Compound & Symmetry & Case & Method & Result \\
\hline
In4AlP2Sb3 & Imm2 & - & PET-OMat-S (machine-learned potential) & frequency of the lowest Γ-point optical mode (negative values denote imaginary frequencies) 34.46 cm⁻¹ \\
VPt14Zn & P4/mmm & substitutional palladium on the platinum site (site 1 of 5), 1/28 substitution & PET-OMat-S (machine-learned potential) & substitution energy E_sub -0.23 eV \\
PtPd2Te3Se3 & R3 & sheet, 1 layer & r2SCAN+D3(BJ) & energy of cleavage 0.68 J/m^2 \\
Co3Pd2Ni3 & P3m1 & substitutional silver on the nickel site (site 3 of 3), doped with 16.7% silver & DFT-LDA & DOS near EF (about ±0.4 eV) 1.257 states/eV per atom; spin polarisation in the vicinity of the Fermi level -63.92 %; net spin magnetisation per cell 14.45 μ_B; largest atomic spin magnetic moment 1.758 μ_B \\